Calculated properties

According to rSCAN, Ta7Co6 (R-3m) has a computed energy gap of 0.00 eV.